Calculated properties

Compound, Symmetry, System, Theory, Result
PoSbBr, P3m1, "Ta substituting for Po, 1 in 9", TASK, net spin moment of the cell 0.990 μB; largest spin moment on one atom 0.766 μB
TiS3, No. 11, "Co dopant on a Ti site (Co_{Ti}), 12.5% Co-doped", PBEsol+DMFT, largest lasting moment of a d shell in the paramagnet 0.084 μB; largest instantaneous moment of a d shell 1.452 μB
Cs2AgVS4, Fddd, "(010) surface, 7.0 Å film", r2SCAN, surface energy 0.21 J/m²
RuNb2(001) surface, No. 139, thickness t = 14.4 Å, MACE-MPA-0 (machine-learned potential), surface energy 2.38 J/m²